DFT results

Measurements on AlSb (zincblende, F-43m) find an electron affinity of 3.65 eV. Within DFT-r2SCAN, the wurtzite AlSb(11-20) surface in P63mc, no. 186 (8.7 Å film) is found to have an electron affinity of 3.74 eV.
Within DFT-PBEsol, the NbMoCr2N2(110) surface in P4mm, no. 99 (4.2 Å film) (remark: doubtful) is found to have a work function of 4.11 eV.